DFT results

Crystal  Space group  Functional  Raman shift of the strongest line [cm-1]  Area percentage of the strongest Raman peak  Scattering efficiency of the strongest Raman line [×10⁻⁹ per cm per sr]  Total Raman scattering efficiency S [×10⁻⁹ per cm per sr]  Average electronic dielectric constant  experiment
witherite (BaCO3)  Pnma  DFT (r2SCAN)  136  29  73  250  2.69  -
lithium formate monohydrate (CH₃LiO₃)  -  r2SCAN+rVV10 and r2SCAN  3171  15  46  300  2.18  -
Tl3Ga9O2S13  P-6  DFT (r2SCAN)  221  31  620  2000  5.49  -
BaYMgNbO₆  P1  DFT (r2SCAN)  751  27  160  610  4.31  -
B₂S₂O₉  C2  r2SCAN+rVV10 and r2SCAN  1024  16  35  220  2.59  -
Sr₂GeO₄  P2₁/c  DFT (r2SCAN)  780  29  72  240  3.22  -
defect chalcopyrite CdGa₂S₄  I4̄  DFT (r2SCAN)  215  65  1100  1600  5.36  electronic permittivity 6.2 (along c, 300 K)
La₃PtGa₅O₁₄  P321  DFT (r2SCAN)  560  11  58  530  4.10  -
Cu2CdSiTe2S2  C2  DFT (r2SCAN)  278  27  5300  19000  8.74  -
YO(NO₃)  Pcca  r2SCAN+rVV10 and r2SCAN  1064  23  160  680  3.32  -
CaMg₃O₄  Cmmm  DFT (r2SCAN)  592  31  4.5  15  3.24  -
C₂₄H₂₀BCs  I4̄2m  r2SCAN+rVV10 and r2SCAN  113  12  120  1000  2.69  -
BaAl₂O₄  Ama2  DFT (r2SCAN)  412  21  18  84  2.87  -
Ag3ScF6  P6322  DFT (r2SCAN)  248  30  24  81  2.79  -
Ba₂SiSe₅  Cm  r2SCAN+rVV10 and r2SCAN  266  27  2000  7500  5.62  -
ilmenite-type ZnTiO₃  -  DFT (r2SCAN)  705  34  810  2400  5.32  -
rhombohedral BiAlO3  R3c  DFT (r2SCAN)  127  38  940  2500  5.43  -
Tl₂HgSnSe₄  I4̄2m  r2SCAN+rVV10 and r2SCAN  187  48  12000  24000  9.26  -
La₃WO₆(BO₃)  P6₃  DFT (r2SCAN)  800  19  130  680  4.21  -
tetragonal chalcocite (Cu₂S)  -  DFT (r2SCAN)  313  32  5500  17000  11.66  -
Bi₂GeO₅  Cm  DFT (r2SCAN)  213  20  210  1000  4.52  -
BaGa₂SiS₆  P1  DFT (r2SCAN)  309  35  720  2100  5.09  -
MgSn2O3  Pnma  DFT (r2SCAN)  84  14  940  6700  6.43  -
AgBO₂  I4̄2d  DFT (r2SCAN)  428  49  45  90  4.31  -
AgIn₃Se₅  P1  r2SCAN+rVV10 and r2SCAN  147  29  5400  18000  7.53  -
LiGaS₂  Pna2₁  DFT (r2SCAN)  278  53  400  760  4.54  -
SrGeV₂O₈  C2/c  DFT (r2SCAN)  944  27  220  800  3.61  -
zinc-blende BePo  F-43m  DFT (r2SCAN)  426  100  3100  3100  8.37  -
CsNbB₂O₆  Pmn2₁  DFT (r2SCAN)  678  62  830  1300  3.23  -
monoclinic Ga2S3  Cc  DFT (r2SCAN)  226  50  1100  2200  5.47  Ga2S3 (γ, F-43m): electronic permittivity 5.8 (298 K, infrared reflectivity)
SiPN₃  P2₁  DFT (r2SCAN)  240  41  100  240  3.94  -
SrPt(BO3)2  R-3  DFT (r2SCAN)  659  42  870  2100  4.10  -